Computed values

Compound, Symmetry, measured, Theory, Vickers hardness (empirical estimate) [GPa], Longitudinal speed of sound in a polycrystal [km/s], Transverse speed of sound in a polycrystal [km/s], Elastic Debye temperature [K]
diamond cubic Si, Fd-3m, "Knoop hardness 11.28 GPa (cubic, 298 K), longitudinal speed of sound 8433 m/s (diamond structure), transverse speed of sound 5.39 km/s (single crystal), Debye temperature 625 K (diamond, mean value)", modified Tersoff (force field), 9.820, 8.925, 5.281, 641.6
diamond-cubic Ge, Fd-3m, "Knoop hardness 780 kgf/mm² (diamond, 300 K), longitudinal speed of sound 5.41 km/s, transverse speed of sound 3.1 km/s (293 K), Debye temperature 370 K (diamond structure, approximate value)", GFN1-xTB (tight binding), 4.969, 4.786, 2.579, 295.6
cubic GaP, -, "hardness 940 kgf/mm² (zincblende), longitudinal speed of sound 6.33 km/s, transverse speed of sound 3.75 km/s, Debye temperature 460 K (zincblende, 300 K)", GFN1-xTB (tight binding), 5.913, 5.708, 3.248, 380.6
zinc-blende GaSb, F-43m, "Knoop hardness 448 kgf/mm² (zincblende, 300 K), longitudinal speed of sound 4.26 km/s (298 K), transverse speed of sound 2.52 km/s, Debye temperature 266 K", PET-OMat-S+D3(BJ) (machine-learned potential), 4.592, 4.024, 2.347, 252.8
zinc-blende InSb, F-43m, "Knoop hardness 223 kgf/mm² (zincblende, 300 K), longitudinal speed of sound 3.7 km/s, transverse speed of sound 1.91 km/s (293 K), Debye temperature 202 K", DFT (r2SCAN), 3.408, 3.635, 2.013, 203.6